Calculated properties

According to DFT-r2SCAN, a nickel-for-yttrium substitution in cubic Y2O3 (on the Y site with 6 O neighbours at a mean 2.28 Å, net spin 1 μB at charge -2 and 0 μB at charge -3, in a metastable form at charge -3) (remark: it has rearranged away from the named sites; a lower electronic state was found; such values missed their lab check) has a lattice relaxation energy in charge state -2, starting from the relaxed structure of charge state -3 of 1.38 eV, a Huang–Rhys factor S for relaxation in charge state -2 from the geometry of charge state -3 of 44, an effective phonon frequency ħΩ for charge state -2 in the -2/-3 configuration coordinate diagram of 27 meV, a lattice relaxation energy in charge state -3, starting from the relaxed structure of charge state -2 of 1.33 eV, a Huang–Rhys factor S for relaxation in charge state -3 from the geometry of charge state -2 of 51 and an effective phonon frequency ħΩ for charge state -3 in the -2/-3 configuration coordinate diagram of 22 meV.
At the DFT-HSE06 level, the complex formed by an interstitial fluorine atom and a hafnium-for-silicon substitution in α-quartz SiO2 (net spin 1 μB at charge 0 and 0 μB at charge -1, in a metastable form at charge 0) (remark: such values missed their lab check) shows a lattice relaxation energy in charge state 0, starting from the relaxed structure of charge state -1 of 1.38 eV, a Huang–Rhys factor S for relaxation in charge state 0 from the geometry of charge state -1 of 33, an effective phonon frequency ħΩ for charge state 0 in the 0/-1 configuration coordinate diagram of 34 meV, a lattice relaxation energy in charge state -1, starting from the relaxed structure of charge state 0 of 2.18 eV, a Huang–Rhys factor S for relaxation in charge state -1 from the geometry of charge state 0 of 63 and an effective phonon frequency ħΩ for charge state -1 in the 0/-1 configuration coordinate diagram of 30 meV.
According to DD-r²SCAN, the complex formed by a hafnium-for-silicon substitution and a carbon-for-silicon substitution in β-Si3N4 (net spin 1 μB at charge +1 and 0 μB at charge 0, in a metastable form at charge 0) (remark: such values missed their lab check) has a lattice relaxation energy in charge state +1, starting from the relaxed structure of charge state 0 of 0.99 eV, a Huang–Rhys factor S for relaxation in charge state +1 from the geometry of charge state 0 of 21, an effective phonon frequency ħΩ for charge state +1 in the +1/0 configuration coordinate diagram of 40 meV, a lattice relaxation energy in charge state 0, starting from the relaxed structure of charge state +1 of 1.06 eV, a Huang–Rhys factor S for relaxation in charge state 0 from the geometry of charge state +1 of 22 and an effective phonon frequency ħΩ for charge state 0 in the +1/0 configuration coordinate diagram of 43 meV.
At the DD-r²SCAN level, the complex formed by a substitutional boron atom and a substitutional gold atom in diamond cubic Si (Fd-3m, No. 227) (net spin 1 μB at charge +1 and 2 μB at charge 0) (remark: the spin is unsure; such values missed their lab check) shows a lattice relaxation energy in charge state +1, starting from the relaxed structure of charge state 0 of 0.08 eV, a Huang–Rhys factor S for relaxation in charge state +1 from the geometry of charge state 0 of 3.8, an effective phonon frequency ħΩ for charge state +1 in the +1/0 configuration coordinate diagram of 20 meV, a lattice relaxation energy in charge state 0, starting from the relaxed structure of charge state +1 of 0.08 eV, a Huang–Rhys factor S for relaxation in charge state 0 from the geometry of charge state +1 of 3.9 and an effective phonon frequency ħΩ for charge state 0 in the +1/0 configuration coordinate diagram of 21 meV.
At the DD-r²SCAN level, the complex formed by an interstitial hydrogen atom and a vacant oxygen site in ordered Hf0.5Zr0.5O2 (Pc, No. 7) (on the O site with 1 Hf + 2 Zr neighbours at a mean 2.11 Å, net spin 0 μB at charge -1 and 1 μB at charge -2, in a metastable form at charge -1) (remark: a lower electronic state was found; such values missed their lab check) shows a lattice relaxation energy in charge state -1, starting from the relaxed structure of charge state -2 of 1.03 eV, a Huang–Rhys factor S for relaxation in charge state -1 from the geometry of charge state -2 of 34, an effective phonon frequency ħΩ for charge state -1 in the -1/-2 configuration coordinate diagram of 25 meV, a lattice relaxation energy in charge state -2, starting from the relaxed structure of charge state -1 of 0.90 eV, a Huang–Rhys factor S for relaxation in charge state -2 from the geometry of charge state -1 of 27 and an effective phonon frequency ħΩ for charge state -2 in the -1/-2 configuration coordinate diagram of 26 meV.
At the DD-r²SCAN level, N on O's site next to Sn on Ga's site in InGaZnO4 (P2/m) (with its cations ordered, on the O site with 2 Ga + 2 Zn neighbours at a mean 2.03 Å, net spin 1 μB at charge +3 and 0 μB at charge +2) (remark: one charge is never the lowest (negative U); the pair isn't bound at some charges; such values missed their lab check) shows a lattice relaxation energy in charge state +3, starting from the relaxed structure of charge state +2 of 1.31 eV, a Huang–Rhys factor S for relaxation in charge state +3 from the geometry of charge state +2 of 41, an effective phonon frequency ħΩ for charge state +3 in the +3/+2 configuration coordinate diagram of 28 meV, a lattice relaxation energy in charge state +2, starting from the relaxed structure of charge state +3 of 1.52 eV, a Huang–Rhys factor S for relaxation in charge state +2 from the geometry of charge state +3 of 41 and an effective phonon frequency ħΩ for charge state +2 in the +3/+2 configuration coordinate diagram of 34 meV.
At the DD-r²SCAN level, a copper-for-titanium substitution in rutile TiO2 (P42/mnm, No. 136) (net spin 5 μB at charge +2 and 4 μB at charge +1, in a metastable form at charge +1) (remark: the same atoms are lower as another defect; depends on the cell's size; from an extrapolated curve; such values missed their lab check) shows a lattice relaxation energy in charge state +2, starting from the relaxed structure of charge state +1 of 1.04 eV and a Huang–Rhys factor S for relaxation in charge state +2 from the geometry of charge state +1 of 31.
At the HISS level, a carbon-for-aluminum substitution in wurtzite AlN (P63mc, No. 186) (net spin 1 μB at charge -2 and 0 μB at charge -3, in a metastable form at charge -2) (remark: one charge is never the lowest (negative U); such values missed their lab check) shows a lattice relaxation energy in charge state -2, starting from the relaxed structure of charge state -3 of 1.09 eV, a Huang–Rhys factor S for relaxation in charge state -2 from the geometry of charge state -3 of 17, an effective phonon frequency ħΩ for charge state -2 in the -2/-3 configuration coordinate diagram of 57 meV, a lattice relaxation energy in charge state -3, starting from the relaxed structure of charge state -2 of 1.16 eV, a Huang–Rhys factor S for relaxation in charge state -3 from the geometry of charge state -2 of 17 and an effective phonon frequency ħΩ for charge state -3 in the -2/-3 configuration coordinate diagram of 64 meV.